crystal, space group, system, theory, remark, result
Ti3N, R-3c, (11-23) face, r2SCAN, -, surface energy 2.23 J/m²
KSnAs, P6_3mc, (10-10) face, RPBE, relaxed again to a volume 11% larger than its try's, adsorption energy of CO by RPBE -0.12 eV
PtAg2, P-3m1, (01-12) face, r2SCAN, -, work function 4.53 eV
La2Ru, Pnma, -, r2SCAN, -, magnetic moment 0.00 μB per atom